Simulation summary

oxygen on the Ir(111)-supported Rh monolayer following 100 L O<sub>2</sub> exposure at 600 K by kinetic Monte Carlo on r2SCAN (VASP) → θ<sub>O</sub> 0.49 ML